Task: estimate the Meep, on r2SCAN with the gap of HSE06 result for AgNbO3 in R-3.
Answer: WGP extinction ratio at 193 nm 32.0 dB and wire-grid polarizer transmittance at 193 nm 29 %

Task: estimate the Meep, on r2SCAN result for Mg3InN in Pm-3m.
Answer: WGP extinction ratio at 193 nm 8.6 dB and wire-grid polarizer transmittance at 193 nm 26 %

Q: What does Meep, on r2SCAN with the gap of HSE06 give for DyTaON2 in Pna2_1?
A: The WGP extinction ratio at 193 nm is 34.5 dB and the wire-grid polarizer transmittance at 193 nm is 25 %.

Task: estimate the Meep, on r2SCAN with the gap of HSE06 result for LaN in R3m.
Answer: WGP extinction ratio at 193 nm 34.5 dB and wire-grid polarizer transmittance at 193 nm 25 %